First-principles data

Task: estimate the HSE06 result for yttrium replacing silicon (YSi) in β-silicon nitride (charge 0, spin 1/2, about Cs symmetry, nucleus: Si with 4 N at 1.71 to 1.75 Å, 1.73 Å from the atom with the most spin) (remark: the isotropic part lacks core polarization).
Answer: Si-29 contact hyperfine constant 26.4 MHz and axial component b of the ²⁹Si hyperfine tensor (A∥ = a + 2b) -0.26 MHz

Task: estimate the r2SCAN ΔSCF result for an O atom (neighbours Ga at 1.85 Å (which has 4 O), Ga at 1.87 Å (3 O), Zn at 2.03 Å (4 O); 2.32 Å from the defect) at an O vacancy holding one H (charge -1; as H on metal; the missing O was bonded to 1 In, 1 Ga and 2 Zn; nearest metals Zn at 1.9 Å, Zn at 2.1 Å, In at 2.7 Å, Ga at 2.7 Å and Zn at 3.1 Å) in amorphous form of InGaZnO4 (remark: not checked against measurements; a learned potential made the glass; metals trap two of the electrons, and in HSE06 such forms are almost never as stable as charge +1; without the cell's charged background, about 0.2 eV higher per unit of positive charge).
Answer: O 1s binding energy relative to the average for oxygen in the defect-free film -0.21 eV